First-principles data

## monoclinic HfO2 (P21/c), Si on Hf's site next to a vacancy of Hf, charge -4, C1 symmetry
PBEsol at r²SCAN's lattice results
interatomic distance d_Si–O from the defect Si, averaged over 2 adjacent O atoms: 1.588 angstrom